Simulation summary

With transition-state theory on optB88-vdW//r²SCAN+rVV10, we obtain for the reaction O-H* + Hf(NO3)4 → O-Hf(NO3)3* + HNO3 at a full inhibitor layer of (dimethylamino)trimethylsilane (bound by SiMe3(NMe2) + H* → SiC3H9* + C2H7N; 2.5 per nm²) on non-crystalline HfO2 with 6.7 surface OH groups per square nanometer (1.19 nm² cell, gas at 10 Pa) (remark: not checked against measurements; from a constrained structure, not a true saddle; one patch of a glass that a learned potential made; with estimated vibrations) an Arrhenius activation energy of the reaction from the adsorbed state at 250 °C of 1.04 eV, a decadic logarithm of the rate coefficient in s⁻¹ for reaction out of the adsorbed state at 250 °C of 0.0 and a log10 γ (γ = reaction probability per collision) at 250 °C of -10.5.